DFT results

| Crystal | Case | Method | Remark | Stable charge with the Fermi level at the VBM of amorphous InGa3Zn2O8 [e] | Stable charge with the Fermi level at the CBM of amorphous InGa3Zn2O8 [e] |
|---|---|---|---|---|---|
| O vacancy with 2 added H atoms near the amorphous HfO2/amorphous InGa3Zn2O8 interface | 5.8 Å deep in a-HfO2, measured from interface 1 | TASK | one site in one model; shallow levels aren't counted; the passivant doesn't stay bonded at the defect | 4 | 2 |
| O vacancy with 2 added H atoms near the amorphous Al2O3/amorphous InGa3Zn2O8 interface | 2.6 Å deep in a-InGa3Zn2O8, measured from interface 1 | HISS | one site in one model; shallow levels aren't counted; the passivant doesn't stay bonded at the defect; includes a wider rearrangement of the stack; its depth differs with its charge | 4 | 2 |